compound; symmetry; functional; bulk modulus [GPa]; measured
YAcRb2S4; P2/m; SevenNet-l3i5 (machine-learned potential); 34; -
TiIr4Al5; P4/mmm; MACE-MPA-0 (machine-learned potential); 210; -
TiLiNaTeO6; R3; PBEsol; 54; -
Hf2WN; Immm; PBEsol; 198; -
Zn2Ru6Si3Ge; I4mm; PBEsol; 237; -
Cu2MgSiTe3Se; Cm; PBEsol; 57; -
PbTe; P63/mmc; r2SCAN; 41; PbTe (NaCl-type, Fm-3m): bulk modulus 39.76 GPa (298 K, adiabatic)
PdAu2Ga; Fmmm; HSE06; 138; -
InCuAgMg; F-43m; PBEsol; 88; -
AuPtRhSc; Pmmm; HSE06; 186; -
AgBPbO4; I-4; MACE-MPA-0 (machine-learned potential); 70; -
ZnHgCdSe3; Imm2; PET-OMAD-S (machine-learned potential); 54; -
B2PN; I-42d; GFN1-xTB (tight binding); 243; -
AgCuHgPbTe4; I-4; PET-OMat-S (machine-learned potential); 38; -
In3PSb2; Imm2; PBEsol; 49; -
L12 Al3Y; Pm-3m; r2SCAN; 82; -
AgNaS; P4/nmm; PBEsol; 48; -
Ag2MgGeS4; P-42m; PBEsol; 65; -
TiNi2Pb; Fm-3m; MACE-MPA-0 (machine-learned potential); 135; -
HfTaAl2; Cmmm; PET-OMAD-S (machine-learned potential); 131; -
Ga4InCuSe8; P-42m; PBEsol; 43; -
CoKS2; R3m; PET-OMat-S (machine-learned potential); 62; -
Ge4SSe2Te; Cmmm; SevenNet-0 (machine-learned potential); 61; -
C2GeSi7; Imm2; r2SCAN; 120; -
Al3As2Sb; I-4m2; HSE06; 67; -
Ga2Si2O7; C2/m; PBEsol; 185; -
AlPt2La2; Immm; MACE-MPA-0 (machine-learned potential); 89; -
Pt2WSe4Te2; C2/m; rVV10; 48; -
TlCs4ICl4; I4/m; PET-OMat-S (machine-learned potential); 11; -
Zn6S2Te3Se; Cm; PET-MAD-S 1.6 (machine-learned potential); 56; -
Na3TaSe4; I-42m; SevenNet-0 (machine-learned potential); 15; -
Ga2Cu2Te3Se; C2; PBEsol; 59; -